- orthorhombic La2Lu4IrTe2 (space group Amm2, no. 38): MACE-MPA-0 (machine-learned potential) (remark: doubtful: the cell and its end members may not have kept one structure) mixing energy relative to La6IrTe2 and Lu6IrTe2 in the P-62m structure 97.51 meV atom⁻¹